Simulation summary

Pm-3m TaIr3(111) on Pbcm PbO(100) was studied in r2SCAN+rVV10 (remark: this method failed a lab check: work of separation), where its work of separation equals 1.26 J/m².
cubic InSb (100) on trirutile ZnSb2O6 (100) was studied in r2SCAN+rVV10, where its work of separation equals 1.20 J/m², its shortest distance across equals 1.94 Å and its interface dipole equals -2.25 eV.
Pm-3m HoTl(110) on Im-3m V(110) was studied in r2SCAN+rVV10, where its work of separation equals 2.96 J/m², its shortest distance across equals 2.74 Å and its contact potential equals -1.14 eV.
Within r2SCAN+rVV10, the Ga-terminated Ti2GaC (0001) (211 MAX type)/CuZn (110) interface is found to have a work of separation of 2.65 J/m², a work of adhesion (at most twice the metal's surface energy) of 2.65 J/m², a contact angle of 50 degrees and a spacing of 2.07 Å.